First-principles data

We ran WC on Ni$_8$P in I4/mmm, No. 139 and found that its DOS within ~0.2 eV of E$_F$ is 1.232 states/eV per atom, its spin polarisation near the Fermi level is -43.49 % and its largest single-site spin moment (m$_{max}$) is 0.340 Bohr magnetons.